Calculated properties

Q: What does PBE give for hexagonal intermetallic CoAg (P-6m2) (without spin polarization)?
A: The average volume per atom is 14.2 Å³/atom.

Task: estimate the PBE result for orthorhombic intermetallic TiCoPtAl (Pmmm) (under biaxial strain of -0.8% in the (001) plane).
Answer: average volume per atom 14.0 Å³/atom

Task: estimate the PET-OMat-S (machine-learned potential) result for cubic intermetallic ZrGa12 (Fm-3m).
Answer: average volume per atom 23.4 Å³/atom

Task: estimate the PBEsol result for rhombohedral cobalt nickel silicide (CoNiSi4) (R-3m) (uniaxially strained by -1% along [11-20]).
Answer: average volume per atom 12.6 Å³/atom